First-principles data

| Formula | Space group | System | experimental value | Method | Remark | Result |
|---|---|---|---|---|---|---|
| CuO₉Se₃ | Cc | - | - | DFT (r2SCAN) | - | atomic volume 16 Å³/atom |
| F₆KPu | P3̄1c | - | - | DFT (r2SCAN) | - | atomic volume 20 Å³/atom |
| GePt₂SiY | P4/nmm | - | - | DFT (r2SCAN) | - | Y-4d N(EF) per eV per Y atom 0.71; Pt-5d N(EF) per eV per Pt atom 0.35; Ge-4s N(EF) per eV per Ge atom 0.11; Ge-4p N(EF) per eV per Ge atom 0.26; Si-3p N(EF) per eV per Si atom 0.45 |
| B₂Co₃Gd | P6/mmm | - | - | DFT (r2SCAN) | - | formation enthalpy -0.4 eV per atom |
| EuF₄Mg | Cmcm | - | - | DFT (r2SCAN) | - | average electron effective mass 0.57 m_e |
| O₇SnTi₂Zn₂ | Cmcm | - | - | DFT (r2SCAN) | - | EFG Vzz (Zn) -0.96 ×10²¹ V/m²; zinc electric field gradient (EFG) asymmetry parameter 0.84; magnitude of the Zn quadrupole coupling constant 2.83 MHz; position of the highest-frequency peak in the zinc NQR spectrum 0.767 MHz; EFG Vzz (Ti) 3.13 ×10²¹ V/m²; titanium electric field gradient (EFG) asymmetry parameter 0.19 |
| NiO₄Sr₂ | Fd3̄m | - | - | DFT (r2SCAN) | - | mean local plus induced spin moment per Ni atom 3.99 μB |
| LaPd2SnP | P4/nmm | - | - | DFT (r2SCAN) | - | 450 nm reflectance 41 %; 550 nm reflectance 47 %; 633 nm reflectance 44 %; 650 nm reflectance 44 % |
| Co₃FePt₄ | Pmma | - | - | DFT (r2SCAN) | - | formation enthalpy -0.2 eV per atom |
| Ga₅RhY | P4/mmm | - | - | DFT (r2SCAN) | - | mean imaginary part of the interband dielectric function from 800 to 2500 nm 30 |
| O₆VWZn₂ | P2₁/c | - | - | r²SCAN+U | - | energy above the convex hull 90 meV/atom; volumetric mass density 7.43 g/cm³ |
| Zr6AlC4 | Cmcm | - | - | DFT (r2SCAN) | - | Zr 4d electron count per atom (filled states) 2.8; Al 3p electron count per atom (filled states) 2.4; barycentre of the filled part of the Al 3p band referenced to the Fermi energy -1.78 eV; C 2p electron count per atom (filled states) 3.3; barycentre of the filled part of the C 2p band referenced to the Fermi energy -2.78 eV |
| BaMg4Mn6O15 | Im-3m | - | - | r²SCAN+U | - | Ba 5p electron count per atom (filled states) 6.0; barycentre of the filled part of the Ba 5p band referenced to the Fermi energy -13.72 eV; Mn 3d electron count per atom (filled states) 4.9; barycentre of the filled part of the Mn 3d band referenced to the Fermi energy -5.15 eV; O 2p electron count per atom (filled states) 5.2; barycentre of the filled part of the O 2p band referenced to the Fermi energy -4.76 eV |
| LuO₄Ru | P2₁/c | Mössbauer hyperfine parameters of 99Ru | - | DFT (r2SCAN) | - | chemical isomer shift of Ru relative to ruthenium metal 0.05 mm/s; eQV_zz(Ru) 0.21 mm/s; EFG Vzz (Ru) 2.68 ×10²¹ V/m²; ruthenium electric field gradient (EFG) asymmetry parameter 0.53 |
| Rb3Ag(SeO4)2 | P-3m1 | - | - | DFT (r2SCAN) | - | nearest-neighbour Se–O distance 1.63 Å; nearest-neighbour Ag–O distance 2.47 Å; nearest-neighbour Rb–O distance 2.74 Å |
| BeTe (beryllium telluride) | R3̄m | - | BeTe (F-43m): refractive index 2.65 (at 589 nm); BeTe (zinc blende, F-43m): electronic permittivity 7 (298 K, infrared reflection) | r²SCAN shifted to the HSE06 gap + spin-orbit coupling | - | n∞ 2.47; optical permittivity ε_opt 6.12; index of refraction n for 589 nm light 2.61; long-wavelength Δn 0.067; Δn(589 nm) 0.084; E_onset (direct absorption, α = 1/μm) 3.71 eV |
| CaCs₂O₇V₂ | P2₁/c | - | - | DFT (r2SCAN) | - | average net Bader charge per Cs atom 0.87 e; average net Bader charge per Ca atom 1.66 e; average net Bader charge per V atom 2.24 e; average net Bader charge per O atom -1.12 e |
| DyPPt | P6̄m2 | - | - | DFT (r2SCAN) | - | D(EF) 0.36 per eV per atom |
| C₃Cr₂La₂ | C2/m | - | - | DFT (r2SCAN) | metallic, and in good metals electrons carry most of the heat | K/G 2.35; vl 5.44 km s⁻¹; shear-wave speed cs 2.83 km s⁻¹; average sound velocity 3.17 km s⁻¹; Debye temperature θD 381 K; theoretical minimum κL 1.0 W m-1 K-1 |
| Br₂Fe₂I₆Ni | P3̄ | - | - | r²SCAN+U+rVV10 | - | average volume of nickel atoms by Bader partitioning 12.8 Å^3; average volume of iron atoms by Bader partitioning 13.9 Å^3; average volume of iodine atoms by Bader partitioning 43.2 Å^3; average volume of bromine atoms by Bader partitioning 41.2 Å^3 |
| As₄Ca₃Ga₂ | Pnnm | - | - | DFT (r2SCAN) | - | K/G 1.50; vl 4.74 km s⁻¹; shear-wave speed cs 2.82 km s⁻¹; average sound velocity 3.12 km s⁻¹; Debye temperature θD 322 K; theoretical minimum κL 0.70 W m-1 K-1 |
| Co₂Hf₂Mg | P4/mbm | - | - | DFT (r2SCAN) | - | average volume of magnesium atoms by Bader partitioning 6.7 Å^3; average volume of hafnium atoms by Bader partitioning 16.2 Å^3; average volume of cobalt atoms by Bader partitioning 22.1 Å^3 |
| AlCoGaIr | P4mm | - | - | DFT (r2SCAN) | - | D(EF) 0.24 per eV per atom |
| Ca2MgRuO6 | P21/c | - | - | DFT (r2SCAN) | - | ρ × λ (worst axis) 70.5 ×10⁻¹⁶ Ω m²; degree of transport spin polarisation 100 % |
| F₁₂Mg₃NpRb₂ | R3̄m | - | - | r²SCAN+U | - | nearest-neighbour Mg–F distance 1.94 Å; nearest-neighbour Np–F distance 2.25 Å; nearest-neighbour Rb–F distance 2.81 Å |
| Br₃I₄TeTi₃ | P3m1 | - | - | r²SCAN+U+rVV10 | - | average electron effective mass 8.50 m_e |
| YPdGa2 | Cmcm | - | - | DFT (r2SCAN) | - | atomic volume 18 Å³/atom |
| YMg4Pt2 | P42/mnm | - | - | DFT (r2SCAN) | - | ρ × λ (worst axis) 17.7 ×10⁻¹⁶ Ω m² |
| Sr2Au3In4Sn | P-4m2 | - | - | DFT (r2SCAN) | - | ε2^inter(3 eV) 12; ε2^inter(5 eV) 5.1 |
| BaCl₈H₂Sn | P1̄ | - | - | r²SCAN+rVV10 | - | me* at 15° from [101̄] 0.64 m_e; effective electron mass at 25° to the b* axis 1.0 m_e; me* at 17° from [111] 2.0 m_e |
| Br₆CrKSr | P3̄1c | - | - | r²SCAN+U+rVV10 | - | Cr local moment 2.92 μB |
| Ag₂Se (silver selenide) | Cmcm | - | Ag2Se (P212121): formation enthalpy -38 kJ/mol (298 K) | DFT (r2SCAN) | - | formation enthalpy -0.1 eV per atom |